Computed values

GaAl3P4 [P-43m], interstitial Co, an ordered alloy
functional: DD-RSH-CAM
remark: a lower state may be missing; this method missed its lab check on levels
no-phonon line energy for electron trapping by the defect in charge state +2: 1.67 eV
relaxation energy for electron capture in charge state +2: 0.49 eV
PL band maximum ħω_max for radiative capture of a CBM electron in charge state +2: 1.19 eV
photoluminescence linewidth at 300 K for recombination of a conduction-band electron with the defect in charge state +2: 0.38 eV

a-InGaZnO (In:Ga:Zn = 1:4:1), Ga atom (bonded to 5 O at 1.87 to 2.03 Å), sample 8, generated by quenching, no defect introduced
functional: r2SCAN with semicore states
remark: such values missed their lab check; a learned potential made the glass
⁷¹Ga C_Q: -14.4 MHz

pristine Pd(111), ordered monolayer of the carboxylic acid C19H38O2 (R-COOH → RCOO* + ½ H2, R = octadecyl), areal density 4.36 nm⁻², 2-molecule supercell
functional: BEEF-vdW on rev-vdW-DF2 geometries
remark: this kind of calculation missed its lab check; r2SCAN+rVV10's magnetism here may be an artefact; such changes were mostly too negative
work function change upon coating: -0.98 eV

lutetium monosilicide [Cmcm, no. 63], randomly distributed substitutional Si on Lu sites, c = 6.2/100 per lattice site, or 12% relative to Lu sites only, static ions, directional average
functional: LDA + Kubo-Greenwood on PBEsol geometries
remark: many defects may have changed form on relaxing
residual resistivity ρ0: 119 μΩ cm
concentration-normalised residual resistivity of the defects: 19 μΩ cm per % of sites

As-site-doped AlAs (F-43m) with 3.4×10²⁰ Te atoms per cm³ (1.56% of that sublattice), periodically doped with neutral impurities, r2SCAN cell parameters from before doping, excluding SOC
functional: TASK on r2SCAN geometries
remark: not checked against measurements
rigid-band EF − E_CBM of the pure host at equal electron concentration: 0.231 eV
rigid-band DOS at EF of the host at the same n-type carrier concentration: 2.4e+21 per eV per cm³

C-on-S substitutional defect in suspended monolayer 2H-MoS2 subjected to 4% equibiaxial tension
functional: HSE
remark: such values missed their lab check
(0/-) charge transition level above the VBM: 1.44 eV
(0/-) charge transition level below the CBM: -0.16 eV
vacuum-aligned ε(0/-1): -4.71 eV

thermal ALD, film: TiN, starting surface: TiN(100), mixed N/Ti termination, pulse sequence: TiF4, H2, NH3, doses: 10 Pa for 2 s then 100 Pa for 10 s then 100 Pa for 10 s, with 5 s purges
functional: a mean-field microkinetic model on RPBE//rev-vdW-DF2 (worse than guessing on published processes)
remark: this model missed its lab check; the model lacks some of a nitride's states, so a lack of growth may be false; no growth of TiN; that may be false, as this functional puts deposition too far uphill
net GPC (N, 100 °C): 0.00 atoms/nm²
net GPC (Ti, 100 °C): 0.00 atoms/nm²
net GPC (N, 200 °C): 0.00 atoms/nm²
net GPC (Ti, 200 °C): 0.00 atoms/nm²
net GPC (N, 300 °C): 0.00 atoms/nm²
net GPC (Ti, 300 °C): 0.00 atoms/nm²

reaction Ru(dmbd)(CO)3* → Ru(CH3C(CH)C(CH2)CH3)(CO)3* + H* on Ru(10-15), dmbd: 2,3-dimethylbutadiene
functional: harmonic transition-state theory on rev-vdW-DF2
remark: this method missed its lab check on barriers; it probably has a faster way to split
log10(kf/s⁻¹) at 200 °C: 8.2
log10(kf/s⁻¹) at 300 °C: 9.1
log10(kf/s⁻¹) at 400 °C: 9.8
base-10 logarithm of the per-site reverse rate constant in s⁻¹ at 300 °C and unit coverages: 0.4

bare Ir(111), C atom (bonded to 3 H and C; one of 4 alike) of intact adsorbed Hf(NEtMe)4, coverage 0.63 per nm²
functional: r2SCAN on r2SCAN+rVV10 geometries
ground-state Bader charge of C: 0.00 e
range of initial-state C 1s core-level shifts among like atoms (max − min): 0.41 eV

tantalum disilicide [P6222, no. 180], isolated [0001] nanowire with a diameter of 1 nm, made, 36 atoms/cell, cell formula Ta12Si24
functional: r²SCAN
remark: partly reconstructed from the ideal cut
average bond length change upon relaxation from the ideal cut: 2.7 %
maximum transverse internuclear separation d_max in the wire: 9.3 Å

F interstitial in an amorphous Ga-Zn mixed oxide (Ga:Zn = 2:1 by moles of metal), mean over sites, Fermi level at the conduction band minimum, against ½F2
functional: HSE
remark: a learned potential made the glass; not checked against measurements
charged-state formation energy (q = -1): -3.59 eV

4H-silicon carbide [P63mc, no. 186], point defect Cd_C, 4H structure, hexagonal C lattice site, charge-neutral, spin moment 2 μB per defect, 1×10²⁰ defects per cm³, orientation-averaged
functional: r2SCAN + T-matrix and Boltzmann transport
remark: this method missed its lab check; leaves out scattering by the defect's spin or reorientation
lattice thermal conductivity κL at 300 K in the mass-only approximation for defect scattering: 161 W/(m·K)
κ_lat at 300 K with the defect modeled as a pure force-constant perturbation: 173 W/(m·K)